Computed values

Br32Ga8Ge3Pd (#12) by rev-vdW-DF2 -> largest local moment 1.03 μB, saturation magnetization 0.02 T
Mo4Ta5 (#139) by r²SCAN (remark: 68% if the elements aren't told apart) -> percentage area of the main crystallographic form in the equilibrium habit 41 %
C3Ta2V2 (#12) by revTPSS -> magnetic moment per atom 0.0 μB/atom
Cd3Ga2Te6 (#5) by DD-RSH-CAM with spin-orbit coupling -> calculated band gap 1.6 eV
GaHf5Sn3 (#193) by r²SCAN -> mean atomic volume 21 Å³/atom
Tl2CdGeTe4 (I-42m) by DD-RSH-CAM -> calculated band gap energy E_g from DD-RSH-CAM 0.27 eV
AgLaSb2 (#129) by r²SCAN+rVV10 -> mean atomic volume 26 Å³/atom
Bi3Pt2Te (#164) by r²SCAN+rVV10 -> ρ_calc 12.00 g/cm^3, energy relative to competing phases 22 meV per atom, cohesive energy (E_coh) 4.03 eV/atom, DOS(E_F) 0.43 per eV per atom
chalcopyrite As2CdSi (#122) by r²SCAN -> mean atomic volume 24 Å³/atom
CdMg2S5Zn2 (#8) by r²SCAN+rVV10 -> mean atomic volume 22 Å³/atom
(0001) InNaSb surface (#164) by the study of adsorption in HSE06+D4 (starting from r²SCAN's structures) -> HSE06-D4 adsorption energy of CO -0.01 eV
(0001) NbSSe surface (#164) by r²SCAN+D4 -> E_vac − E_F 5.6 eV
Cl2HLa2N (#72) by HSE -> mean atomic volume 20 Å³/atom
HfSb2Sr (#166) by r²SCAN -> ρ_calc 7.03 g/cm^3, energy relative to competing phases -31 meV per atom, cohesive energy (E_coh) 4.24 eV/atom, DOS(E_F) 0.16 per eV per atom
wurtsalt ZnZrN2 (P3m1) by GLLB-SC -> calculated offset of the lowest direct bandgap above the fundamental bandgap with the GLLB-SC functional 0.15 eV
(111) Cu2FeSe4Sn surface (#121) by r²SCAN (remark: may be polar) -> γ_surf 0.4 J/m^2
Hf2KTe6 (#38) by r²SCAN+rVV10 -> incompressibility 38 GPa
B2EuO4 (#60) by HSE (remark: the magnetic order is undecided) -> largest local moment 6.81 μB, saturation magnetization 0.93 T, E(lowest non-FM order) − E(FM) 0.0 meV per magnetic atom
Ca3Mo2O7 (Cmc21), (100) surface by band alignment (HSE06, as a correction to r²SCAN) -> ΔE_c relative to InP (HSE06) 2.92 eV, E_v(InP) − E_v at the HSE06 level -2.73 eV, lower of the electron and hole barriers from InP (HSE06, most stable facet) -2.73 eV
CdGe2P4Zn (#82), interstitial F atom (F_i) by the study of a defect (r²SCAN, against HSE06's band edges) -> energy of formation of the defect with the Fermi energy at the gap centre, in the growth limit that favours it 1.52 eV, ΔE_f of the interstitial (E_F at mid-gap, μ of the pure element) -1.91 eV
ordered Ga0.75Al0.25N (#6) by r²SCAN -> elongation of the equilibrium crystal shape 1.37, flatness of the equilibrium crystal shape 1.04, percentage area of the main crystallographic form in the equilibrium habit 26 %
Ca6CdMg2 (#189) by r²SCAN+rVV10 -> incompressibility 24 GPa
Cu2CdGeTeS3 (Cm) by r²SCAN -> E_f -0.4 eV/atom
BaS4Sn3 (#6) by r²SCAN+rVV10 -> E_f -1.0 eV/atom
Li2O4SiSr (#152) by HSE -> calculated E_g (direct) 6.68 eV
AgAl31C32V64 (#187) by r²SCAN -> ρ_calc 5.02 g/cm^3, energy relative to competing phases 7 meV per atom, cohesive energy (E_coh) 5.71 eV/atom, DOS(E_F) 0.59 per eV per atom
PtSi2 (Pnnm), (101) surface by r²SCAN -> E_vac − E_F 4.7 eV
(001) CoMgNi surface (#38) by r²SCAN -> ΔE_O* (r2SCAN) -1.441 eV
(110) AgCuSnTe4Zn surface (#82) by r²SCAN -> γ_surf 0.4 J/m^2
Ag3O4Sb (#91) by r²SCAN -> ρ_calc 7.58 g/cm^3, energy relative to competing phases 6 meV per atom, cohesive energy (E_coh) 3.59 eV/atom
Pd3Sb (#51) by r²SCAN -> incompressibility 160 GPa
Fe6CoSi (R-3m), (02-21) surface by r²SCAN -> γ_surf 2.6 J/m^2